Crystal & Space group & Case & Method & Electron work function [eV] \\
\hline
Ag6MgPd2 (0 0 1) & C2/m, monoclinic & thickness t = 18.0 Å & r2SCAN-L & 4.27 \\
SbSiV (1 0 0) & P4/nmm, tetragonal & thickness t = 7.0 Å & DFT-r2SCAN & 4.33 \\
C2GeInMo4 (11-20) & P-6m2, hexagonal & thickness t = 6.2 Å & DFT-r2SCAN & 4.10 \\
Ni2Si3Ti (1 0 1) & I4/mmm, tetragonal & thickness t = 3.7 Å & optPBE-vdW & 4.68 \\